With r²SCAN, we obtain for rhombohedral BaAgAl$_{2}$ (space group R$\bar{3}$m, rhombohedral) a formation energy of -0.24 eV/atom.
With r²SCAN, we obtain for Hg5S2Te3 (space group Imm2) (remark: doubtful: two programs disagree under PBEsol) a mean distance to the nearest neighbour of 2.679 Å and a lattice constant b of 22.34 Å.